Computed values

With DFT (PBEsol), we obtain for β-N3Na (+0.8% (0001) biaxial strain) (remark: without LO-TO splitting) a highest zone-center phonon of 2245 cm-1.